Task: estimate the DD-PBE0 on HSE06 geometries result for a vacancy–titanium defect pair (Vac_O–Ti_Hf) in monoclinic hafnium oxide (P2_1/c) (charge 0, spin 1, on the O site with 3 Hf at a mean 2.08 Å, about C1 symmetry, nucleus: Hf with 6 O at 2.01 to 2.24 Å, 3.35 Å from the atom with the most spin) (remark: hardly checked against measurements for such a metal; the isotropic part lacks core polarization).
Answer: Hf-177 isotropic HFCC 25.2 MHz and ¹⁷⁷Hf anisotropic hyperfine parameter b (A∥ = a + 2b) 4.15 MHz